First-principles data

Zn2MgWO6 (space group #14)
functional: DFT-r2SCAN
average Zn-site bond length (8 nearest neighbors): 2.363 Å